Calculated properties

cesium niobium telluride Cs3NbTe4 (space group #62), (100) slab | r²SCAN+rVV10 | surface energy γ: 0.27 J m⁻²
Ag2BeSiTe4 (space group #82), temperature: 300 | DFT-PBEsol | κL along the c axis at 300 K from the phonon BTE with PBEsol: 1.91 W/(m K)
Sc2AlTi4Ge2N10 (space group #164) | DFT-r2SCAN | enthalpy of formation: -1.42 eV/atom
Ti-Ta compound TiTa2 (space group #164), (10-10) slab | r²SCAN+rVV10 | WF: 4.19 eV
niobium germanide Nb2Ge (space group #59) | DFT-r2SCAN | incompressibility: 182 GPa
molybdenum technetium carbide Mo2TcC (space group #166) | DFT-r2SCAN | V/N: 13.0 A^3/atom
Sc2W4Si3C3 (space group C2/m) | DFT-r2SCAN | V/N: 13.3 A^3/atom
Ta-Ga-Al compound Ta6GaAl3 (space group #38), spin-orbit: if heavy | Ziman's formula (on r²SCAN's electron-phonon coupling, with PBEsol's spin-orbit correction) | r2SCAN phonon-limited temperature coefficient of resistivity α at 300 K with any correction for spin-orbit coupling: 0.365 % per K
Ge6W8Mo3As6Te5Se2S15 (space group P3) | DFT-HSE06 | theoretical smallest valence-to-conduction band separation at the same k-point: 0.80 eV
scandium nitride Sc8N7 (space group #212) | DFT-r2SCAN | enthalpy of formation: -2.06 eV/atom
cesium indium antimonide CsInSb4 (space group #62) | DFT-r2SCAN | enthalpy of formation: -0.34 eV/atom
bismuth antimonide BiSb (space group #51) | r²SCAN+rVV10 | V/N: 33.1 A^3/atom
PbBiZrNbO7 (space group #76) | r²SCANh (remark: without LO-TO splitting) | ω_max(Γ): 848 cm-1
LiCuAl7O14H5 (space group #160) | DFT-r2SCAN (remark: without LO-TO splitting) | ω_max(Γ): 1983 cm-1
(130)-oriented CsAlSeS surface (space group #9) | DFT-r2SCAN | surface energy γ: 0.19 J m⁻²
yttrium bismuth telluride Y5Bi4Te5 (space group #139) | r²SCAN+rVV10 | incompressibility: 59 GPa
gallium aluminum nitride GaAlN2 (space group #156), temperature: 300 | DFT-r2SCAN | phonon thermal conductivity κph in the direction where it is highest, from the Boltzmann equation with r2SCAN at 300 K: 213.18 W/(m K) | isotropic average of the lattice thermal conductivity tensor at 300 K without isotopic disorder (phonon Boltzmann equation, r2SCAN meta-GGA): 199.84 W/(m K) | four-phonon scattering fraction for heat-carrying modes at 300 K from the Boltzmann transport equation with r2SCAN: 2.6 % | phonon mean-free-path at a normalised accumulated thermal conductivity of 0.5 at 300 K (Peierls–Boltzmann equation, r²SCAN): 526.7 nm | a-axis lattice thermal conductivity at 300 K (r2SCAN, phonon BTE): 213.18 W/(m K) | κph(300 K) parallel to b from the Peierls–Boltzmann equation at the r²SCAN level: 213.18 W/(m K)
layered LiCoO2 | DFT-r2SCAN | net magnetic moment μ: 0.00 μB per atom
lithium bismuth sulfide LiBiS2 (space group #166) | DFT-r2SCAN | G-modulus: 27 GPa | E: 67 GPa
ZnSiAsP (space group #24) | DFT-r2SCAN | enthalpy of formation: -0.33 eV/atom
K2NaSbSe2S2 (space group Fmm2) | DFT-r2SCAN | electronic dielectric permittivity εel (r2SCAN meta-GGA): 4.34
MgPo (space group #216) | DFT-HSE06 | theoretical energy gap: 1.83 eV
Y6Al2CH (space group Fm-3m) | DFT-r2SCAN | net magnetic moment μ: 0.00 μB per atom
NaNbSb2O6 (space group Pa-3) | r²SCAN+U | crystal density: 4.79 g/cm^3 | signed distance to the hull of all other phases (positive above): 48 meV/atom